Computed values

* Ge3 Si1 (P3m1, #156), biaxial ε_∥ = +1.2%, (0001) plane: PBE0 computed bandgap 1.1 eV